## Pd2Fr4SbAs in Amm2, orthorhombic
DFT-r2SCAN results
N(E) within ~0.4 eV of EF: 0.589 states/eV per atom
mixing energy relative to Fr2PdAs and Fr2PdSb in the Amm2 structure: 15.87 meV/atom

## Sb3Se4 in R-3m, rhombohedral
rVV10 results
N(E) within ~0.2 eV of EF: 0.475 states/eV per atom

## Al2MgO4 spinel in Fd-3m, cubic, substitutional Pd impurity at the Al site, 1 out of 16
r2SCAN+rVV10 results
M_tot per cell: 1 μ_B
maximum site-projected spin moment: 0.582 μ_B

## AlPdMg5 in P4/mmm, tetragonal, neutral Al-site vacancy, supercell of 56 atoms
DFT-r2SCAN results
average nearest-neighbor outward relaxation at the defect site: 0.041 angstrom
greatest distance moved by any host atom: 0.190 angstrom

## HfTa4VC4 in P2/m
DFT-PBEsol results
N(E) within ~0.4 eV of EF: 0.321 states/eV per atom

## InRu3Sc4 in P4/mmm, tetragonal, neutral Sc-site vacancy, 32-atom cell, μi = μi(pure element)
SevenNet-l3i5 (machine-learned potential) results
energy of formation: 2.27 eV

## SnTi4MgC2 in P-6m2, hexagonal, substitutional Pb impurity at the Sn site, 1 out of 4
LAK results
N(E) within ~0.4 eV of EF: 0.487 states/eV per atom

## MoTa in Pmmm, orthorhombic
MACE-MPA-0 (machine-learned potential) results
ΔHf: -0.16 eV atom⁻¹

## Pt2Hf3Se10 in C2/m, monoclinic, sheet, thickness 1 layer
GAM results
electron band mass: 0.59 m_e

## Sc2RuNi in P4/mmm, (110) surface, 13.5 Å film
DFT-PBEsol results
γ_surf: 1.93 J/m2

## BiMg8 in I4/mmm, tetragonal
PET-OMat-S (machine-learned potential) results
ΔHf: -0.04 eV atom⁻¹

## HPN2 in P212121, neutral N vacancy (3-fold site), 32-atom cell
DFT-PBEsol results
M_tot per cell: 1 μ_B
maximum site-projected spin moment: 0.129 μ_B

## Sc4CNO2 in I4/mmm, Bi substituting for Sc (next to 1 C, 1 N and 4 O), 1 in 16
DFT (LDA) results
N(E) within ~0.4 eV of EF: 0.247 states/eV per atom

## MgZnGa6 in P4/mmm, neutral H interstitial, 32-atom cell, from the pure elements
vdW-DF3-opt2 results
remark: doubtful: it includes the strain energy of another functional's geometry
energy of formation: 0.68 eV

## Mg3SiGe in Pmc21, orthorhombic
DFT-HSE06 results
N(E) within ~0.4 eV of EF: 0.219 states/eV per atom

## Au4Rh, (101) film, approx. thickness: 10 Å, orientation: {531} (parent cubic basis), substitution: Pt for outermost Au
DFT-PBEsol results
remark: doubtful
N(E) within ~0.2 eV of EF: 1.067 states/eV per atom

## PdSe2 in Pa-3, cubic, substitutional vanadium impurity at the Pd site, 1 out of 8
DFT (LDA) results
N(E) within ~0.4 eV of EF: 0.616 states/eV per atom

## Pb2MnZr6 in P-62m, hexagonal
DFT-r2SCAN results
C33: 130.4 GPa
C44: 60.97 GPa
isotropic Poisson ratio (VRH): 0.401

## GaI2 in C2/m, monoclinic, substitutional Ge impurity at the Ga site, 1 out of 8
optB88-vdW results
remark: doubtful: it includes the strain energy of another functional's geometry
substitution energy: 1.09 eV

## Zn6S4SeTe in Cm, monoclinic, neutral Zn-site vacancy (site 2 of 6), supercell of 36 atoms
DFT-HSE06 results
average nearest-neighbor outward relaxation at the defect site: -0.283 angstrom
greatest distance moved by any host atom: 0.567 angstrom

## Pt2RhB in Pmmn, orthorhombic, (100) face, 6.9 Å thick layer
SG4 results
remark: doubtful: it includes the strain energy of another functional's geometry
γ_surf: 2.48 J/m2

## Rh2Co3SrP2 in Cm, monoclinic
optB86b-vdW results
N(E) within ~0.4 eV of EF: 1.003 states/eV per atom

## BiNiTe in P3m1, trigonal, (11-20) face, 4.0 Å thick layer
DFT-r2SCAN results
average nearest-neighbor distance: 2.495 angstrom
z_max − z_min of the slab's atomic positions: 2.354 angstrom
shortest interatomic contact: 2.461 angstrom

## PtSeTe in P21/m, neutral Pt-on-Te antisite, 24-atom cell
DFT (LDA) results
N(E) within ~0.4 eV of EF: 0.320 states/eV per atom